r²SCAN+rVV10 predicts that antipolar Pbca-Hf<sub>0.5</sub>Zr<sub>0.5</sub>O<sub>2</sub> with 3.12% of the host cations replaced by beryllium and 1.56% of the oxygen sites left vacant to compensate (in-plane cell vectors of the polar phase's (111) plane scaled by +2% biaxial strain, own orientation of lowest energy, one special quasi-random Zr<sub>16</sub>Hf<sub>15</sub>BeO<sub>63</sub> cell) has an effective coordination number of beryllium of 3.0, a mean Be bond length of 1.583 Å, an effective coordination number of hafnium of 6.7, a mean Hf bond length of 2.143 Å, an effective coordination number of zirconium of 6.7 and a mean Zr bond length of 2.161 Å.